MnSb₄S₇ (space group C2/m)
functional: r2SCAN+rVV10
remark: has imaginary modes
lowest phonon frequency ω_min (imaginary shown as negative): -77 cm-1
phonon cut-off frequency ν_max: 333 cm-1
highest Γ-point LO phonon wavenumber: 333 cm-1